Simulation summary

OFR2 run on hexagonal TiMo3Ru4 (P-6m2) finished: density of states within about 0.2 eV of the Fermi level = 1.107 states/eV per atom
DFT (PBEsol) run on La2YSnN (P4/mmm) finished: density of states within about 0.2 eV of the Fermi level = 0.687 states/eV per atom, shear modulus (Hill average) = 47.15 GPa, Young's modulus (Hill average) = 118.8 GPa, elastic constant C11 = 157.4 GPa, elastic constant C12 = 30.54 GPa, elastic constant C13 = 52.41 GPa
r2SCAN+SOC run on tetragonal Sc2ZrAg3 (P4/mmm) finished: density of states within about 0.2 eV of the Fermi level = 0.970 states/eV per atom
vdW-DF-cx run on cubic ZnNbCu4 (F-43m) finished: density of states within about 0.2 eV of the Fermi level = 0.840 states/eV per atom
MS1 run on trigonal Sc3C2 (P-3m1), 5 GPa finished: density of states within about 0.2 eV of the Fermi level = 0.667 states/eV per atom
SCAN+rVV10 run on In2Ga2NSb3 (P3m1), on the lattice of In2Al2NSb3 finished: density of states within about 0.2 eV of the Fermi level = 0.160 states/eV per atom
hybrid DFT (HSE06) run on Hf4FeNi (P4/mmm) finished: density of states within about 0.2 eV of the Fermi level = 0.747 states/eV per atom
DFT (PBEsol) run on tetragonal NbMoN (P4/nmm), +2% isotropic strain within the (001) plane finished: density of states within about 0.2 eV of the Fermi level = 0.339 states/eV per atom, energy relative to the unstrained cell = 19.39 meV/atom, mean in-plane stress, positive in tension = 12.02 GPa
AM05 run on TiPd4 (I4/m) finished: density of states within about 0.2 eV of the Fermi level = 1.014 states/eV per atom
r2SCAN-L run on orthorhombic Pt2Pd2Hg (Immm) finished: density of states within about 0.2 eV of the Fermi level = 1.149 states/eV per atom
hybrid DFT (HSE06) run on orthorhombic Ta2FeCoCu4 (Cmmm) finished: density of states within about 0.2 eV of the Fermi level = 0.302 states/eV per atom
HSEsol run on rhombohedral ordered Sn0.875Si0.125 (R3m) finished: density of states within about 0.2 eV of the Fermi level = 0.033 states/eV per atom
HISS+SOC run on Hf2CuNi3Al2 (P-4m2) finished: density of states within about 0.2 eV of the Fermi level = 0.406 states/eV per atom
PBEsol+D3(BJ) run on SrAgO2 (P4/mmm) finished: density of states within about 0.2 eV of the Fermi level = 0.153 states/eV per atom, mean Fermi velocity = 8.286 10⁵ m/s
MS2 run on tetragonal W2Cu3Zn (P4/mmm) finished: density of states within about 0.2 eV of the Fermi level = 0.473 states/eV per atom
rev-vdW-DF2 run on cubic TiRh2Zn (Fm-3m) finished: density of states within about 0.2 eV of the Fermi level = 0.171 states/eV per atom, mean Fermi velocity = 4.340 10⁵ m/s
r2SCAN-L run on cubic V2MoCr (Fm-3m), uniaxially strained by +1.5% along [110], zero transverse strain finished: density of states within about 0.2 eV of the Fermi level = 0.919 states/eV per atom, mean Fermi velocity = 4.719 10⁵ m/s, energy relative to the unstrained cell = 2.617 meV/atom, uniaxial stress, positive in tension = 4.171 GPa
LAK run on tetragonal Pt2Pd3 (I4/mmm), +0.5% isotropic strain within the (110) plane finished: density of states within about 0.2 eV of the Fermi level = 1.805 states/eV per atom
HISS run on trigonal ordered Si0.5Sn0.5 (P3m1), (10-10) biaxial strain, ε_∥ = +2.4%, ε_⊥ = 0 finished: density of states within about 0.2 eV of the Fermi level = 0.075 states/eV per atom
BEEF-vdW run on monoclinic Al2BiAsTe4 (P2/m) finished: density of states within about 0.2 eV of the Fermi level = 0.431 states/eV per atom
LAK run on trigonal P2O2S (P-3m1) finished: density of states within about 0.2 eV of the Fermi level = 0.153 states/eV per atom
hybrid DFT (HSE06) run on tetragonal SrMgRh2N2 (P4/mmm) finished: density of states within about 0.2 eV of the Fermi level = 0.285 states/eV per atom
DFT (r2SCAN) run on rutile VO2 (P42/mnm), on the lattice of CrO2 finished: density of states within about 0.2 eV of the Fermi level = 0.481 states/eV per atom, spin polarisation near the Fermi level = 100 %, largest spin moment on one atom = 0.945 μB
hybrid DFT (HSE06) run on MgZrAuAg (F-43m) finished: density of states within about 0.2 eV of the Fermi level = 0.341 states/eV per atom, mean Fermi velocity = 6.093 10⁵ m/s
HSE12 run on trigonal SnGe2 (P-3m1), -1% isotropic strain within the (0001) plane finished: density of states within about 0.2 eV of the Fermi level = 0.013 states/eV per atom, energy relative to the unstrained cell = 2.464 meV/atom, mean in-plane stress, positive in tension = -1.520 GPa
DFT (PBEsol) run on rhombohedral BaAuZn2 (R3m) finished: density of states within about 0.2 eV of the Fermi level = 0.533 states/eV per atom, mean Fermi velocity = 5.665 10⁵ m/s, shear modulus (Hill average) = 16.96 GPa, Young's modulus (Hill average) = 45.61 GPa, elastic constant C11 = 101.0 GPa, elastic constant C12 = 46.44 GPa
DFT (LDA) run on hcp Ir, +1.2% isotropic strain within the (11-20) plane finished: density of states within about 0.2 eV of the Fermi level = 1.194 states/eV per atom, mean Fermi velocity = 5.297 10⁵ m/s
DFT (r2SCAN) run on HfPd6Zn (P4/mmm), +1.5% biaxial strain in the (001) plane finished: density of states within about 0.2 eV of the Fermi level = 0.703 states/eV per atom, energy relative to the unstrained cell = 2.380 meV/atom, mean in-plane stress, positive in tension = 1.804 GPa
N12-SX run on tetragonal BaCuAlSi2 (I-4m2), uniaxial strain ε = -0.8% along [001] finished: density of states within about 0.2 eV of the Fermi level = 0.141 states/eV per atom
HISS run on tetragonal BaPt2Zn2 (I4/mmm) finished: density of states within about 0.2 eV of the Fermi level = 0.248 states/eV per atom
BEEF-vdW run on BaSrNi4 (Immm) (remark: doubtful: the average over energy may be far from the value at the Fermi level itself, and can even change the other way) finished: density of states within about 0.2 eV of the Fermi level = 1.451 states/eV per atom
MS-PBEl run on orthorhombic Zr2MgAl (Cmmm), at the lattice parameters of Zr2ZnAl finished: density of states within about 0.2 eV of the Fermi level = 0.777 states/eV per atom